| Formula | Case | Functional | Remark | Mean length of the stretching bonds [Å] | Cartesian force constant between the bond's two atoms (along the bond) [eV/Å²] |
|---|---|---|---|---|---|
| amorphous InGaZnO4 surface with 6.9 OH groups per nm² | band of the Ga-O stretch of OH bonded to Ga and Mo (one mode per cell) at the reacting site before the step O-MoO2Cl* + H2O → O-MoO2(OH)* + HCl (earlier: MoO2Cl2 binds at O-H and loses Cl as HCl), 1.2 nm² surface cell | r2SCAN+rVV10 | one small patch, and a learned potential made the glass | 1.856 | 13.0 |